First-principles data

With HSE06, we obtain for Ta₅VC₆ (P-3m1) (remark: doubtful: it includes the strain energy of another functional's geometry) a ΔE_f of -0.69 eV atom⁻¹. With HSE06+D3(BJ), we obtain for HfZrTiTe₅S (P1) a ΔE_f of -1.07 eV atom⁻¹. Calculations on Ag₂RuBr₆ (R-3) with rVV10 yield a ΔE_f of -0.58 eV atom⁻¹. With HSE06, we obtain for GeSn3S7Se (P3m1) (remark: doubtful: it includes the strain energy of another functional's geometry) a ΔE_f of -0.34 eV atom⁻¹. Calculations on MnCu8 (I4/mmm) with r²SCAN+rVV10 (remark: not the ground state) yield a ΔE_f of 0.00 eV atom⁻¹. Calculations on Ti3C (Immm) with r²SCAN+rVV10 yield a ΔE_f of -0.52 eV atom⁻¹. Calculations on MgWF₆ (Fm-3m) with PET-MAD-S 1.6 (machine-learned potential) yield a ΔE_f of -2.94 eV atom⁻¹. With rVV10, we obtain for TaNbMo₁₀ (C2/m) (remark: doubtful: it includes the strain energy of another functional's geometry) a ΔE_f of -0.06 eV atom⁻¹. Calculations on MgPb₄Te₄Se (C2/m) with LDA yield a ΔE_f of -0.48 eV atom⁻¹. Calculations on In₂Al₂SbAs₃ (Cm) with r²SCAN+SOC yield a ΔE_f of -0.43 eV atom⁻¹. With PET-OMat-S (machine-learned potential), we obtain for Si₃Ge₅ (Amm2) a ΔE_f of 0.02 eV atom⁻¹. Calculations on Ta₂AsP (Imm2) with PBEsol yield a ΔE_f of -0.81 eV atom⁻¹.